DFT results

| Formula | Space group | Case | Functional | Remark | Result |
|---|---|---|---|---|---|
| Ru | P6_3/mmc | (0001) cleavage through a layer of interstitial H, hydrogen sheet concentration 31.58/nm², equivalent to 2 in each primitive planar cell, neutral supercell, split at an interlayer distance of 2.13 Å | r2SCAN | not checked against measurements | change in rigid work of separation per H atom relative to the pure crystal -0.43 eV; peak tensile stress in unrelaxed cleavage 30.3 GPa; relative change in peak traction with respect to the pure crystal -21.6 % |
| Al | Fm-3m | (111) cleavage through a layer of interstitial H, H areal density 7.26 nm⁻², i.e. 1 per 2 in-plane primitive cells, uncharged cell, interlayer spacing 2.30 Å at the cut | r2SCAN+rVV10 on r2SCAN geometries | not checked against measurements | change in rigid work of separation per H atom relative to the pure crystal -0.54 eV; rigid-block cohesive strength estimated at the separation of maximum traction in r2SCAN 9.16 GPa; peak traction change Δσ_max/σ_max,0 relative to the pure crystal (estimated at the r²SCAN peak opening) -34.5 % |
| Si | Fd-3m | cleavage through a sheet of interstitial H in the (111) plane, 3.9 H per nm² or 1 per 2 primitive cells of the plane, neutral cell, cut between atomic planes 2.36 Å apart | PBEsol on rescaled r2SCAN geometries | not checked against measurements; may be of another magnetic state | change in rigid work of separation per H atom relative to the pure crystal -2.23 eV; rigid-block cohesive strength estimated at the separation of maximum traction in r2SCAN 13.6 GPa; peak traction change Δσ_max/σ_max,0 relative to the pure crystal (estimated at the r²SCAN peak opening) -36.5 % |
| Mo | Im-3m | (100) cleavage through a layer of interstitial H, hydrogen sheet concentration 20.14/nm², equivalent to 2 in each primitive planar cell, neutral supercell, split at an interlayer distance of 1.58 Å | r2SCAN+rVV10 on r2SCAN geometries | not checked against measurements; r2SCAN probably overstates the clean faces' magnetism | change in rigid work of separation per H atom relative to the pure crystal -1.11 eV; rigid-block cohesive strength estimated at the separation of maximum traction in r2SCAN 31.2 GPa; peak traction change Δσ_max/σ_max,0 relative to the pure crystal (estimated at the r²SCAN peak opening) -30.0 % |
| AlN | P63mc | cleavage through a sheet of interstitial H in the (10-10) plane, wurtzite structure, 6.47 H per nm² or 1 per primitive cell of the plane, neutral cell, cut between atomic planes 1.79 Å apart, with Al and N outermost on both sides | r2SCAN | not checked against measurements | change in rigid work of separation per H atom relative to the pure crystal -1.13 eV; peak tensile stress in unrelaxed cleavage 38.1 GPa; relative change in peak traction with respect to the pure crystal -14.5 % |
| Co | P6_3/mmc | (0001) cleavage through a layer of interstitial H, hydrogen sheet concentration 19.12/nm², equivalent to 1 in each primitive planar cell, neutral supercell, split at an interlayer distance of 1.98 Å | r2SCAN+rVV10 on rescaled PBEsol geometries | not checked against measurements | change in rigid work of separation per H atom relative to the pure crystal -0.49 eV; rigid-block cohesive strength estimated at the separation of maximum traction in PBEsol 28.0 GPa; estimated change in peak cohesive stress (σ_max − σ_max,pure)/σ_max,pure at the PBEsol peak-traction opening -24.4 % |